First-principles data

Al₄FeHgS₈ (space group F4̄3m), neutral vacant sulfur site (next to 3 Al and 1 Fe), 28-atom cell, μ_i = μ_i(pure element)
functional: MACE-MPA-0 (machine-learned potential)
formation energy: 2.77 eV